Calculated properties

compound	case	theory	remark	result
clean RuAl(110) surface	ordered monolayer of the amine C12H27N (R-NH2 → RNH2*, R = dodecyl)	r2SCAN+rVV10 on rev-vdW-DF2 geometries	not checked against measurements; r2SCAN+rVV10's magnetism here may be an artefact; a small difference, which magnifies errors	grafting energy per additional molecule between grafting densities of 3.19 and 3.99 nm⁻² (negative = favourable) -1.9 eV; grafting energy per additional molecule between grafting densities of 3.99 and 5.32 nm⁻² (negative = favourable) -1.5 eV
clean AlN(10$\bar{1}$0) surface	ordered monolayer of the sulfonic acid C6H6O3S (R-SO3H → RSO3* + H*, R = phenyl, H* on a surface anion)	optB88-vdW on rev-vdW-DF2 geometries	not checked against measurements; a small difference, which magnifies errors	grafting energy per additional molecule between grafting densities of 2.59 and 3.24 nm⁻² (negative = favourable) -5.6 eV; grafting energy per additional molecule between grafting densities of 3.24 and 4.32 nm⁻² (negative = favourable) -3.3 eV